First-principles data

When a (100) film of LaRhPdP$_{2}$ (slab thickness of about 8 Å, surface indexed in the ordered cell) is calculated with HSE06, the work function φ is 4.09 eV.

When the (100) surface of Sr3Au2In7 [C2/m] (5.0 Å film) is calculated with PBEsol, the work function φ is 3.60 eV.

We ran r2SCAN+SOC on the (110) surface of Sn4BiTe5 [I4/m] (7.0 Å film) (remark: doubtful) and found that its work function φ is 4.00 eV.

We ran PBEsol on Ru$_{2}$IrCuAl$_{2}$(110) [P4/mmm] (8.4 Å thick film) and found that its work function φ is 4.84 eV.